Compound, Symmetry, System, Functional, Calculated band gap [eV], experimental value
Zr3Sc3Ru2Pt4, I4/mmm, -, TM, 0.00, -
ordered Ga0.5Al0.5N, R3m, -1% uniaxial strain along [11-20], HLE16, 3.44, -
ordered In0.5Al0.5Sb, R3m, -0.8% uniaxial strain along [11-20], HSEsol, 0.93, -
alpha-TeO2, -, -3% biaxial strain in the (110) plane, hybrid DFT (HSE06), 3.96, "unstrained TeO2 (α, P41212): optical gap = 3.75 eV"
SF6, Im-3m, at 8 GPa, HSE06+D3, 9.61, -
SrInO3, Pm-3m, -, SOGGA, 0.00, -
SnSi4, R-3m, -, hybrid DFT (HSE06), 0.58, -
K2TeO4, I-42m, -, HSE12s, 5.25, -
Cd5Hg2S6Se, Imm2, +2% uniaxial strain along [100], TPSS, 0.52, -
C2HgN2S2, P21/c, on the lattice of C2HgN2Se2, evGW@r2SCAN, 5.78, -
Y3GaSe2, Immm, -2% biaxial strain in the (001) plane, hybrid DFT (HSE06), 0.00, -
AgCu2SbTe4, I-42m, -1.5% biaxial strain in the (110) plane, DFT (r2SCAN), 0.00, -
MgZnIn, P-62m, on the lattice of MgZnAl, DFT (LDA), 0.00, -
Al3BN4, P-43m, at 4.5 GPa, hybrid DFT (HSE06), 4.66, -
CaBi2ZrO6, R3, at 6 GPa, GLLB-SC, 5.26, -
TiAlSi, Cmcm, on the lattice of TiGaSi, HSE12, 0.00, -